Computed values

| Formula | Symmetry | Theory | Result |
|---|---|---|---|
| Ir3Cu2 | R-3m | DFT (r2SCAN) | volume 13.3 Å³ per atom |
| YNiCuSn2 | I-4m2 | DFT (r2SCAN) | mean Bader charge (Y) 1.69 e; mean Bader charge (Ni) -0.48 e; mean Bader charge (Cu) -0.31 e; mean Bader charge (Sn) -0.45 e |
| YScNpO₆ | P3̄1c, #163 | hybrid DFT (HSE06) | calculated band gap 3.86 eV |
| K₂MgMnF₆ | P4/mmm, #123 | hybrid DFT (HSE06) | calculated least direct gap 5.77 eV |